Computed values

When Ca at the Sr position in rhombohedral Sr-Pd-Al compound SrPd₂Al [R3̄m] (1 in 8) is calculated with PET-MAD-S 1.6 (machine-learned potential), the substitutional energy is 0.1 eV.